DFT results

indium monosulfide (InS) (No. 194) / GGA-PBE / heat of formation -0.37 eV per atom; vs experimental value: InS (Pnnm): formation enthalpy = -138.1 kJ/mol (298.15 K)
Ti5Si3C (No. 193), ε_biax = +1.5% in the (0001) plane / GGA-PBEsol / volume per atom 13.8 Å3/atom
Ni2AsSb (No. 187), at p = 4 GPa / optB88-vdW / volume per atom 16.1 Å3/atom
1T-PtSe2 (P-3m1) / PBE+D3(BJ) / cell parameter a 3.772 angstrom / lattice parameter c 4.808 angstrom / crystallographic density D_x 9.897 g/cm³ / mean nearest-neighbor separation 2.527 angstrom / shortest center-to-vertex distance in the Se coordination polyhedron 2.527 angstrom / maximum distance from Se to its first-shell neighbors 2.527 angstrom; vs experimental value: a = 3.732, c = 5.072 Å (CdI2 type), density = 9.53 g/cm³
TaNbO4 (tantalum niobium oxide) (No. 65) / GGA-PBEsol / volume per atom 11.7 Å3/atom
Sc-Ni-Zn compound ScNiZn2 (No. 225) / PW91 / volume per atom 14.8 Å3/atom
ZrSn3S8 (R-3m), -1% uniaxial strain along [0001] / GGA-PBE / hole effective mass m_h* harmonically averaged over directions 0.976 m0 / ΔE vs. the undeformed cell 0.600 meV/atom / applied uniaxial stress (σ > 0 for tension) -0.709 GPa
ZrO2 (Pca21), -1.2% uniaxial strain along [001] / GGA-PBEsol / maximum distance from O to its first-shell neighbors 2.245 angstrom / average strain perpendicular to the loading direction 0.282 %